With r2SCAN meta-GGA, we obtain for ScNi2CuBe2 (Cmmm) a phonon-limited resistivity at 300 K along the best direction in r2SCAN of 8.05 μΩ cm, a ratio of the highest to the lowest resistivity by direction in r2SCAN of 2.31, a phonon-limited resistivity at 77 K by Ziman's formula in r2SCAN of 1.29 μΩ cm, a rise of the phonon-limited resistivity with temperature at 300 K in r2SCAN of 0.408 % per K, a Drude lifetime of the electrons at 300 K in r2SCAN of 13.8 fs and a plasma energy in r2SCAN of 5.44 eV.